{"compound": "a-InGaZnO4 at a low density of 4.75 g/cm³", "system": "O atom (bonded to 4 Zn; 3.15 Å from the defect) at interstitial H (charge +1; as a hydroxyl; nearest metals Ga at 2.2 Å, Zn at 2.3 Å, Zn at 2.4 Å, In at 3.1 Å and Ga at 3.1 Å)", "method": "LAK on r2SCAN geometries", "remark": "such values missed their lab check; a learned potential made the glass; includes a lasting rearrangement of the glass", "¹⁷O NMR quadrupolar coupling parameter C_Q [MHz]": 2.10}